Relaxed structures from a DFT study of Ti on Ge's site at the Lomer edge dislocation in Ge (Fd-3m)

They can include metastable forms and reference structures, such as a clean host or a free molecule. Learned potentials proposed many of the starting structures, and made any amorphous part.

The defect in the dipole's cell (Ge559Ti, charge -2, net moment 1.9 μB), relaxed in r2SCAN:
560
Lattice="19.962 -20.1924 -2.0262 19.9653 20.1924 1.9898 0 0 16.0607" pbc="T T T"
Ge 30.606 -4.845 -0.132
Ge 33.467 -0.531 -0.05
Ge 20.055 -18.035 -0.018
Ge 22.157 -16.592 -0.02
Ge 18.183 -16.54 -0.012
Ge 20.495 -12.269 -0.017
Ge 24.505 -12.276 -0.022
Ge 16.588 -12.214 -0.014
Ge 12.658 -12.09 -0.012
Ge 26.57 -10.852 -0.024
Ge 10.644 -10.767 -0.01
Ge 14.662 -10.767 -0.013
Ge 18.561 -10.795 -0.016
Ge 22.505 -10.822 -0.021
Ge 8.649 -6.774 -0.008
Ge 12.646 -6.772 -0.012
Ge 16.523 -6.609 -0.014
Ge 20.399 -6.495 -0.018
Ge 24.435 -6.45 -0.026
Ge 28.557 -6.332 -0.017
Ge 32.658 -6.331 -0.019
Ge 10.647 -5.476 -0.01
Ge 6.785 -5.266 -0.008
Ge 14.51 -5.265 -0.012
Ge 18.361 -5.06 -0.016
Ge 22.338 -5.036 -0.022
Ge 26.403 -4.951 -0.037
Ge 34.813 -4.95 -0.046
Ge 9.403 -1.311 -0.009
Ge 11.896 -1.31 -0.01
Ge 5.642 -0.822 -0.004
Ge 15.656 -0.822 -0.015
Ge 1.615 -0.744 -0.001
Ge 19.68 -0.746 -0.017
Ge 23.706 -0.691 -0.02
Ge 37.508 -0.686 -0.036
Ge 27.746 -0.534 -0.045
Ge 30.606 -3.251 1.899
Ge 32.987 -1.956 1.948
Ge 19.684 -19.445 1.989
Ge 22.339 -15.158 1.988
Ge 18.364 -15.127 1.995
Ge 20.4 -13.695 1.991
Ge 24.429 -13.74 1.986
Ge 16.517 -13.586 1.994
Ge 10.646 -9.429 1.998
Ge 14.665 -9.426 1.994
Ge 18.563 -9.4 1.992
Ge 22.507 -9.369 1.986
Ge 26.569 -9.355 1.987
Ge 30.609 -9.338 1.979
Ge 8.632 -8.106 2
Ge 12.659 -8.104 1.996
Ge 16.59 -7.981 1.994
Ge 20.494 -7.923 1.99
Ge 24.508 -7.918 1.983
Ge 28.573 -7.842 1.982
Ge 10.649 -4.174 1.997
Ge 6.873 -3.904 2
Ge 14.427 -3.902 1.996
Ge 18.179 -3.642 1.991
Ge 22.157 -3.602 1.985
Ge 26.266 -3.495 1.975
Ge 34.95 -3.492 1.966
Ge 8.876 -2.599 1.998
Ge 12.422 -2.6 1.997
Ge 5.194 -2.22 2.002
Ge 16.107 -2.219 1.993
Ge 20.055 -2.153 1.989
Ge 24.07 -2.111 1.984
Ge 37.148 -2.109 1.968
Ge 28.225 -1.956 1.954
Ge 8.28 1.971 2.002
Ge 13.019 1.971 1.995
Ge 4.112 2.112 2.007
Ge 17.182 2.113 1.99
Ge 21.195 2.157 1.989
Ge 25.132 2.232 1.993
Ge 36.082 2.234 1.984
Ge 28.837 2.595 1.971
Ge 32.377 2.593 1.97
Ge 10.649 3.241 1.999
Ge 6.307 3.495 2.002
Ge 14.988 3.499 1.995
Ge 19.094 3.605 1.991
Ge 23.066 3.652 1.991
Ge 26.83 3.899 1.981
Ge 34.382 3.899 1.977
Ge 30.608 4.171 1.978
Ge 8.624 7.826 2
Ge 12.67 7.827 1.997
Ge 16.75 7.92 1.994
Ge 20.759 7.925 1.988
Ge 24.665 7.978 1.984
Ge 28.597 8.101 1.982
Ge 10.647 9.335 1.996
Ge 14.685 9.343 1.997
Ge 18.749 9.374 1.99
Ge 22.693 9.399 1.985
Ge 26.591 9.424 1.983
Ge 24.738 13.583 1.984
Ge 16.822 13.746 1.991
Ge 20.86 13.7 1.989
Ge 22.9 15.133 1.986
Ge 18.92 15.159 1.988
Ge 20.049 -18.037 3.996
Ge 22.154 -16.594 3.993
Ge 18.173 -16.549 3.998
Ge 20.497 -12.268 3.997
Ge 24.505 -12.276 3.995
Ge 16.587 -12.214 4.001
Ge 12.658 -12.09 4.003
Ge 26.571 -10.852 3.995
Ge 10.644 -10.766 4.005
Ge 14.662 -10.767 4.002
Ge 18.561 -10.795 4
Ge 22.506 -10.82 3.995
Ge 8.649 -6.774 4.007
Ge 12.646 -6.772 4.003
Ge 16.525 -6.608 4.001
Ge 20.403 -6.494 3.997
Ge 24.435 -6.453 3.991
Ge 28.56 -6.307 3.978
Ge 32.657 -6.306 3.976
Ge 10.647 -5.476 4.005
Ge 6.784 -5.266 4.007
Ge 14.512 -5.265 4.003
Ge 18.364 -5.059 3.999
Ge 22.343 -5.035 3.994
Ge 26.403 -4.953 3.986
Ge 34.814 -4.951 3.977
Ge 30.608 -4.761 3.956
Ge 9.403 -1.311 4.006
Ge 11.896 -1.31 4.005
Ge 5.638 -0.823 4.011
Ge 15.66 -0.823 4
Ge 1.606 -0.747 4.013
Ge 19.687 -0.749 3.997
Ge 23.722 -0.697 3.994
Ge 37.493 -0.693 3.977
Ge 27.825 -0.56 3.978
Ge 33.387 -0.558 3.972
Ge 7.868 0.554 4.009
Ge 13.431 0.556 4.003
Ge 3.762 0.694 4.013
Ge 17.534 0.698 3.998
Ge 21.568 0.75 3.995
Ge 25.595 0.826 3.992
Ge 35.618 0.826 3.981
Ge 29.358 1.31 3.984
Ge 31.853 1.31 3.983
Ge 10.648 4.776 4.007
Ge 6.441 4.957 4.011
Ge 14.852 4.96 4.002
Ge 18.913 5.037 3.999
Ge 22.887 5.065 3.997
Ge 26.746 5.262 3.988
Ge 34.47 5.262 3.983
Ge 30.609 5.471 3.986
Ge 8.598 6.309 4.008
Ge 12.697 6.312 4.005
Ge 16.824 6.456 4.002
Ge 20.851 6.5 3.997
Ge 24.733 6.607 3.991
Ge 28.61 6.769 3.989
Ge 32.606 6.771 3.986
Ge 14.689 10.839 4.009
Ge 18.75 10.827 3.998
Ge 22.694 10.794 3.993
Ge 26.593 10.765 3.991
Ge 24.668 12.212 3.992
Ge 16.75 12.277 3.998
Ge 20.764 12.272 3.995
Ge 12.684 12.351 4.006
Ge 19.102 16.595 3.996
Ge 23.085 16.552 3.994
Ge 21.208 18.038 3.995
Ge 19.683 -19.445 6.004
Ge 22.337 -15.16 6.001
Ge 18.363 -15.128 6.003
Ge 20.4 -13.696 6.002
Ge 24.426 -13.744 5.999
Ge 16.517 -13.586 6.009
Ge 10.646 -9.429 6.013
Ge 14.665 -9.426 6.009
Ge 18.564 -9.399 6.007
Ge 22.508 -9.368 6.002
Ge 26.578 -9.341 5.997
Ge 30.608 -9.33 5.994
Ge 8.632 -8.105 6.015
Ge 12.659 -8.104 6.011
Ge 16.59 -7.98 6.008
Ge 20.495 -7.922 6.005
Ge 24.508 -7.917 6
Ge 28.588 -7.814 5.996
Ge 10.649 -4.174 6.013
Ge 6.872 -3.903 6.015
Ge 14.428 -3.902 6.011
Ge 18.182 -3.642 6.006
Ge 22.161 -3.604 6.002
Ge 26.271 -3.497 5.999
Ge 34.945 -3.494 5.991
Ge 30.607 -3.24 5.994
Ge 8.876 -2.599 6.013
Ge 12.422 -2.601 6.012
Ge 5.192 -2.22 6.018
Ge 16.108 -2.219 6.008
Ge 20.058 -2.154 6.005
Ge 24.074 -2.11 6.003
Ge 37.144 -2.11 5.986
Ge 28.236 -1.964 5.997
Ge 32.976 -1.964 5.991
Ge 8.279 1.97 6.016
Ge 13.02 1.97 6.01
Ge 4.109 2.111 6.021
Ge 17.183 2.113 6.005
Ge 21.199 2.154 6.003
Ge 25.146 2.22 6
Ge 36.065 2.221 5.989
Ge 28.834 2.595 5.995
Ge 32.379 2.594 5.994
Ge 10.649 3.24 6.013
Ge 6.306 3.494 6.017
Ge 14.989 3.498 6.009
Ge 19.098 3.603 6.006
Ge 23.073 3.645 6.002
Ge 26.83 3.901 5.997
Ge 34.381 3.902 5.993
Ge 30.607 4.169 5.995
Ge 8.624 7.826 6.016
Ge 12.67 7.828 6.013
Ge 16.751 7.919 6.012
Ge 20.757 7.927 6.003
Ge 24.666 7.979 5.999
Ge 28.597 8.101 5.997
Ge 10.647 9.338 6.013
Ge 14.686 9.342 6.016
Ge 18.749 9.375 6.005
Ge 22.693 9.399 6.001
Ge 26.592 9.424 5.998
Ge 24.737 13.584 5.999
Ge 16.823 13.743 6.007
Ge 20.858 13.701 6.003
Ge 22.898 15.133 6.001
Ge 18.917 15.16 6.003
Ge 20.053 -18.036 8.011
Ge 22.156 -16.593 8.009
Ge 18.181 -16.541 8.008
Ge 20.495 -12.27 8.011
Ge 24.504 -12.276 8.004
Ge 16.588 -12.214 8.016
Ge 12.658 -12.09 8.018
Ge 26.57 -10.853 8
Ge 10.644 -10.767 8.02
Ge 14.662 -10.767 8.016
Ge 18.561 -10.796 8.014
Ge 22.505 -10.821 8.009
Ge 8.649 -6.774 8.022
Ge 12.646 -6.772 8.018
Ge 16.525 -6.608 8.016
Ge 20.402 -6.494 8.012
Ge 24.435 -6.453 8.009
Ge 28.56 -6.307 8.013
Ge 32.656 -6.306 8.011
Ge 10.647 -5.476 8.021
Ge 6.784 -5.266 8.022
Ge 14.511 -5.265 8.018
Ge 18.363 -5.059 8.014
Ge 22.343 -5.035 8.012
Ge 26.403 -4.953 8.012
Ge 34.813 -4.951 8.004
Ge 30.608 -4.761 8.033
Ge 9.403 -1.311 8.021
Ge 11.896 -1.31 8.02
Ge 5.638 -0.823 8.026
Ge 15.66 -0.823 8.015
Ge 1.606 -0.747 8.028
Ge 19.687 -0.749 8.012
Ge 23.722 -0.697 8.012
Ge 37.492 -0.693 7.995
Ge 27.825 -0.56 8.016
Ge 33.387 -0.558 8.01
Ge 7.867 0.554 8.024
Ge 13.431 0.556 8.018
Ge 3.762 0.693 8.028
Ge 17.534 0.698 8.012
Ge 21.569 0.749 8.011
Ge 25.595 0.826 8.008
Ge 35.618 0.826 7.997
Ge 29.358 1.309 8.006
Ge 31.853 1.31 8.005
Ge 10.648 4.775 8.021
Ge 6.441 4.956 8.025
Ge 14.853 4.957 8.016
Ge 18.914 5.035 8.013
Ge 22.886 5.066 8.005
Ge 26.746 5.262 8.006
Ge 34.47 5.262 8.001
Ge 30.609 5.471 8.003
Ge 8.598 6.308 8.023
Ge 12.697 6.309 8.019
Ge 16.827 6.452 8.016
Ge 20.851 6.5 8.009
Ge 24.733 6.606 8.006
Ge 28.61 6.769 8.004
Ge 32.605 6.771 8
Ge 18.749 10.827 8.013
Ge 22.693 10.795 8.008
Ge 26.593 10.765 8.006
Ge 14.679 10.854 8.018
Ge 24.668 12.212 8.006
Ge 16.748 12.279 8.015
Ge 20.762 12.273 8.01
Ge 12.666 12.379 8.019
Ge 19.098 16.593 8.013
Ge 23.082 16.551 8.009
Ge 21.204 18.038 8.01
Ge 19.692 -19.443 10.019
Ge 22.339 -15.158 10.016
Ge 18.363 -15.128 10.02
Ge 20.399 -13.696 10.018
Ge 24.428 -13.741 10.013
Ge 16.517 -13.586 10.024
Ge 10.646 -9.429 10.028
Ge 14.664 -9.426 10.024
Ge 18.563 -9.4 10.022
Ge 22.506 -9.37 10.017
Ge 26.567 -9.357 10.006
Ge 30.608 -9.338 10.01
Ge 8.632 -8.106 10.03
Ge 12.659 -8.105 10.026
Ge 16.59 -7.981 10.023
Ge 20.493 -7.923 10.02
Ge 24.507 -7.919 10.017
Ge 28.571 -7.843 10.009
Ge 10.649 -4.174 10.028
Ge 6.873 -3.904 10.03
Ge 14.427 -3.902 10.026
Ge 18.179 -3.642 10.021
Ge 22.157 -3.602 10.019
Ge 26.266 -3.495 10.023
Ge 34.949 -3.492 10.015
Ge 8.876 -2.599 10.028
Ge 12.422 -2.601 10.027
Ge 5.193 -2.22 10.033
Ge 16.106 -2.219 10.023
Ge 20.054 -2.153 10.02
Ge 24.07 -2.111 10.022
Ge 37.148 -2.11 10.005
Ge 28.225 -1.956 10.04
Ge 32.986 -1.957 10.035
Ge 8.279 1.97 10.031
Ge 13.018 1.97 10.025
Ge 4.111 2.112 10.035
Ge 17.181 2.112 10.019
Ge 21.194 2.155 10.017
Ge 25.131 2.233 10.005
Ge 36.081 2.233 9.996
Ge 28.837 2.595 10.02
Ge 32.377 2.593 10.019
Ge 10.648 3.24 10.028
Ge 6.307 3.494 10.032
Ge 14.987 3.498 10.024
Ge 19.095 3.603 10.021
Ge 23.065 3.652 10.011
Ge 26.83 3.899 10.013
Ge 34.382 3.899 10.008
Ge 30.607 4.171 10.011
Ge 8.624 7.826 10.028
Ge 12.669 7.827 10.025
Ge 16.75 7.919 10.02
Ge 20.758 7.926 10.017
Ge 24.665 7.978 10.014
Ge 28.596 8.101 10.012
Ge 10.647 9.338 10.028
Ge 14.684 9.343 10.02
Ge 18.749 9.375 10.02
Ge 22.693 9.399 10.015
Ge 26.591 9.424 10.013
Ge 24.737 13.584 10.014
Ge 16.823 13.743 10.025
Ge 20.858 13.701 10.019
Ge 22.898 15.134 10.017
Ge 18.916 15.16 10.022
Ge 30.607 -3.251 10.09
Ge 20.055 -18.034 12.027
Ge 22.158 -16.591 12.024
Ge 18.18 -16.542 12.028
Ge 20.495 -12.27 12.027
Ge 24.505 -12.276 12.021
Ge 16.588 -12.214 12.031
Ge 12.659 -12.09 12.033
Ge 26.57 -10.853 12.019
Ge 10.644 -10.767 12.035
Ge 14.662 -10.767 12.032
Ge 18.561 -10.796 12.03
Ge 22.504 -10.822 12.025
Ge 8.649 -6.774 12.037
Ge 12.646 -6.772 12.033
Ge 16.523 -6.609 12.031
Ge 20.399 -6.495 12.026
Ge 24.435 -6.451 12.024
Ge 28.557 -6.333 12.007
Ge 32.656 -6.329 12.007
Ge 10.646 -5.476 12.036
Ge 6.785 -5.266 12.038
Ge 14.51 -5.265 12.033
Ge 18.361 -5.06 12.029
Ge 22.338 -5.037 12.027
Ge 26.402 -4.952 12.034
Ge 34.813 -4.95 12.026
Ge 9.403 -1.311 12.036
Ge 11.896 -1.311 12.035
Ge 5.642 -0.822 12.041
Ge 15.656 -0.822 12.03
Ge 1.614 -0.744 12.043
Ge 19.679 -0.747 12.027
Ge 23.706 -0.69 12.026
Ge 37.507 -0.687 12.009
Ge 27.745 -0.533 12.038
Ge 33.465 -0.532 12.034
Ge 7.87 0.555 12.039
Ge 13.428 0.557 12.033
Ge 3.767 0.695 12.043
Ge 17.528 0.698 12.027
Ge 21.558 0.751 12.026
Ge 25.563 0.85 12.01
Ge 35.649 0.85 12
Ge 29.349 1.288 12.022
Ge 31.862 1.288 12.021
Ge 10.648 4.776 12.035
Ge 6.441 4.957 12.039
Ge 14.852 4.959 12.03
Ge 18.912 5.037 12.027
Ge 22.886 5.064 12.022
Ge 26.744 5.261 12.021
Ge 34.471 5.261 12.016
Ge 30.609 5.474 12.018
Ge 8.597 6.309 12.037
Ge 12.696 6.311 12.034
Ge 16.823 6.456 12.029
Ge 20.851 6.499 12.025
Ge 24.732 6.606 12.022
Ge 28.609 6.769 12.019
Ge 32.607 6.771 12.015
Ge 14.688 10.84 12.028
Ge 18.75 10.827 12.029
Ge 22.694 10.794 12.023
Ge 26.593 10.764 12.021
Ge 24.668 12.211 12.021
Ge 16.749 12.277 12.033
Ge 20.764 12.272 12.025
Ge 12.682 12.352 12.033
Ge 19.102 16.595 12.03
Ge 23.085 16.552 12.025
Ge 21.207 18.038 12.026
Ge 30.604 -4.844 12.123
Ge 19.693 -19.443 14.035
Ge 22.34 -15.158 14.033
Ge 18.363 -15.128 14.038
Ge 20.4 -13.696 14.035
Ge 24.429 -13.741 14.03
Ge 16.518 -13.586 14.039
Ge 10.646 -9.429 14.043
Ge 14.664 -9.426 14.04
Ge 18.563 -9.4 14.037
Ge 22.506 -9.37 14.032
Ge 26.57 -9.353 14.027
Ge 30.608 -9.335 14.025
Ge 8.632 -8.106 14.045
Ge 12.659 -8.104 14.041
Ge 16.589 -7.981 14.039
Ge 20.493 -7.923 14.035
Ge 24.506 -7.92 14.03
Ge 28.574 -7.837 14.026
Ge 10.649 -4.174 14.043
Ge 6.875 -3.904 14.045
Ge 14.425 -3.902 14.041
Ge 18.171 -3.642 14.036
Ge 22.135 -3.603 14.032
Ge 26.225 -3.463 14.028
Ge 34.991 -3.461 14.021
Ti 30.609 -3.081 14.027
Ge 8.877 -2.599 14.044
Ge 12.421 -2.601 14.043
Ge 5.199 -2.22 14.048
Ge 16.102 -2.218 14.039
Ge 20.042 -2.153 14.036
Ge 24.037 -2.112 14.033
Ge 37.18 -2.112 14.017
Ge 28.168 -1.934 14.027
Ge 33.048 -1.933 14.022
Ge 8.281 1.972 14.046
Ge 13.018 1.971 14.04
Ge 17.18 2.114 14.035
Ge 21.193 2.158 14.033
Ge 25.131 2.231 14.03
Ge 36.081 2.233 14.02
Ge 28.839 2.593 14.026
Ge 32.375 2.592 14.025
Ge 10.648 3.241 14.043
Ge 6.308 3.495 14.047
Ge 14.987 3.499 14.039
Ge 19.093 3.605 14.036
Ge 23.066 3.651 14.032
Ge 26.831 3.896 14.027
Ge 34.381 3.898 14.023
Ge 30.607 4.172 14.025
Ge 8.623 7.825 14.044
Ge 12.67 7.827 14.041
Ge 16.75 7.919 14.037
Ge 20.759 7.925 14.033
Ge 24.665 7.979 14.029
Ge 28.596 8.101 14.027
Ge 10.646 9.335 14.045
Ge 14.685 9.343 14.04
Ge 18.749 9.373 14.036
Ge 22.693 9.399 14.031
Ge 26.591 9.424 14.028
Ge 24.738 13.583 14.029
Ge 16.822 13.746 14.041
Ge 20.86 13.7 14.034
Ge 22.9 15.133 14.032
Ge 18.92 15.159 14.037
Ge 4.112 2.113 14.051
Ge 13.429 0.557 16.048
Ge 17.529 0.699 16.043
Ge 21.559 0.752 16.042
Ge 25.564 0.849 16.05
Ge 35.65 0.852 16.04
Ge 29.35 1.287 16.029
Ge 31.862 1.288 16.028
Ge 14.852 4.959 16.047
Ge 18.912 5.037 16.043
Ge 22.887 5.064 16.04
Ge 26.745 5.261 16.034
Ge 34.471 5.262 16.03
Ge 30.609 5.474 16.032
Ge 12.697 6.311 16.049
Ge 16.824 6.456 16.046
Ge 20.851 6.499 16.042
Ge 24.732 6.606 16.036
Ge 28.609 6.769 16.035
Ge 32.607 6.771 16.031
Ge 14.685 10.842 16.049
Ge 18.751 10.826 16.044
Ge 22.694 10.794 16.038
Ge 26.593 10.765 16.036
Ge 24.668 12.212 16.037
Ge 16.75 12.275 16.046
Ge 20.764 12.273 16.041
Ge 12.68 12.357 16.05
Ge 19.124 16.595 16.044
Ge 23.093 16.551 16.04
Ge 21.221 18.039 16.041
Ge 7.87 0.555 16.054
Ge 3.768 0.695 16.059
Ge 10.648 4.776 16.051
Ge 6.441 4.957 16.055
Ge 8.597 6.309 16.053
